Crystal; Symmetry; System; Theory; Remark; Surface energy [J/m²]; observed
alpha-Cr; -; (111) face, 6.5 Å thick film; PBEsol; -; 4.0; Cr (bcc, Im-3m): mean surface energy 2.2 J/m²
Al4GeO8; C2/m, #12; (001) face, 15.2 Å thick film; MACE-MPA-0 (machine-learned potential); -; 1.3; -
ScAlN2; Cm; (010) surface, 10.2 Å film; PBEsol; -; 1.7; -
CSi3; P3m1, #156; (11-20) face, 5.1 Å thick film; PBEsol; -; 1.0; -
InScN2; Cm, #8; (010) face, 3.5 Å thick film; r2SCAN+D3(BJ)-ATM; doubtful: it includes the strain energy of another functional's geometry; 1.6; -
GaAlN2; Pmn21, #31; (100) face, 9.5 Å thick film; PET-OMAD-S+D3(BJ) (machine-learned potential); -; 2.5; -
Bi2O3; P-421c, #114; (001) face, 11.1 Å thick film; PBEsol; -; 0.6; -
NiSi2; Fm-3m; (111) surface, 15.6 Å film; PBEsol; -; 1.2; -
In2GaAl2Sb5; Imm2, #44; (100) face, 4.5 Å thick film; PBE; -; 0.4; -
SnSi4C2Ge3; Cm, #8; (010) face, 3.6 Å thick film; PBEsol; -; 0.9; -
zincblende TlBi; -; (110) face, 4.8 Å thick film; PBEsol+D3; doubtful: it includes the strain energy of another functional's geometry; 0.4; -
PbBi; P4/mmm, #123; (110) face, 12.2 Å thick film; PBE; doubtful: it includes the strain energy of another functional's geometry; 0.3; -